Calculated properties

Q: What does r2SCAN give for Al4 P1 Sb3 [Amm2]?
A: The calculated band gap is 0.71 eV.

Task: estimate the r2SCAN+rVV10 result for a (11-20) film of C1 Ca1 F1 K1 O3 (about 8 Å thick, with Se for the outermost O).
Answer: calculated band gap 3.26 eV

Task: estimate the PW91 result for Pb3Si2C [I-4m2].
Answer: calculated band gap 0.00 eV

Task: estimate the PBE result for SnO2 [P3221].
Answer: calculated band gap 1.94 eV
When SnO2 (rutile, P42/mnm) is measured, the band gap is 3.7 eV (0 K).